Calculated properties

When the formation of SiI2* and Me-amd* from SiI2N(C(CH3)(NCH3))(CH3)* on the Si-terminated (011) facet of RhSi in the MnP structure (indexed with b < a < c) (Me-amd: N,N'-dimethylacetamidinate) is calculated with optB88-vdW//rev-vdW-DF2 (remark: not checked against measurements), the Δ_rE for separately adsorbed species is -0.28 eV.